Computed values

When a random distribution of P on the Rh sublattice of cubic rhodium metal in Fm-3m (concentration of 2.9 per 100 host sites) is calculated with GGA-PBEsol, the RMS atomic displacement from lattice sites is 0.07 Å and the largest principal strain against the perfect crystal at equal volume (in any cell, uncertain by up to 2 points) is 0.2 %.
When interstitial hydrogen in low-density amorphous InGaZnO4 (5.24 g/cm³) (168-atom supercell, sample 1) is calculated with DD-PBE0 + transition-state theory with r²SCAN prefactors (remark: a learned potential made the glass; the activation energy is too high, to judge by measurements), the lg(D / cm² s⁻¹) at 100 °C for q = +1 is -17.0, the lg(D / cm² s⁻¹) at 200 °C for q = +1 is -13.6, the lg(D / cm² s⁻¹) at 300 °C for q = +1 is -11.3 and the lg(D / cm² s⁻¹) at 400 °C for q = +1 is -9.8.
When the reaction dmbd* + O* → CH3C(CH2)C(CH2)CH2* + OH* on Ru(10-15) (dmbd: 2,3-dimethylbutadiene) is calculated with RPBE//rev-vdW-DF2 (remark: not checked against measurements), the reaction energy with each species adsorbed separately is 0.35 eV.
We ran r²SCAN on monoclinic P21/c HfO2 with 12.5% cation-site La doping and 3.12% of O sites vacant for charge compensation (polar-phase (001) in-plane lattice, ε_∥ = 0%, this phase in its lowest-energy epitaxial orientation, single quasirandom Hf28La4O62 supercell) (remark: not checked against measurements) and found that its minimum pseudocubic lattice parameter is 5.107 Å, its b_pc (a_pc ≤ b_pc ≤ c_pc) is 5.289 Å and its longest edge of the pseudocubic cell is 5.354 Å.
We ran r²SCAN+rVV10 on the reaction HCl(g) → Cl(surface) + 1/2 H2(g) on initially bare NiAl(110), after adsorbing 8.7 Cl per nm² (0.92 nm² cell) (remark: this method missed its lab check) and found that its mean ΔE_rxn from zero up to this coverage is -1.26 eV.
We ran HSE on HfO2 in the polar orthorhombic Pca2_1 structure with Y replacing 12.5% and Si replacing 6.25% of the cations, charge-balanced by vacancies on 3.12% of the O sites (stress-free, one Hf26Y4Si2O62 SQS, monodomain, 1 = long axis, 3 = polarization direction with fluorite as the nonpolar reference) (remark: not checked against measurements; the polar phase is strongly distorted) and found that its C44 is 59 GPa, its C55 is 36 GPa and its C66 is 73 GPa.
We ran RPBE on Cu-for-Al substitution at the metastable Σ5 (310)[001] STGB of θ-CuAl2 (one antisite atom per 0.91 nm²) (remark: not checked against measurements) and found that its E_seg,min (from a substitutional site in bulk CuAl2, negative if bound) is -0.65 eV.
We ran ωB97M-V//ωB97X-D3(BJ) on the gas-phase dissociation SiMe(SiH3)⁺ → Si(SiH3) + CH3⁺ (remark: not checked against measurements) and found that its 0 K dissociation energy is 5.19 eV.